DFT results

SiHCl3* → SiHCl2* + Cl* on Mo(111)
functional: RPBE//rev-vdW-DF2
remark: it probably has a faster way to split; the saddle is mainly another motion than the bond's breaking
energy of the transition state relative to the gas-phase reactant: 0.49 eV

reaction HCOOH* → HCO* + OH* on Ru(0001) precovered with 1.3 PhEt per nm², 1.59 nm² cell, PhEt: ethylbenzene
functional: rev-vdW-DF2
remark: this method missed its lab check on clean surfaces' barriers; any barrier to entering the layer is left out
energy of the transition state relative to the gas-phase reactant: -0.55 eV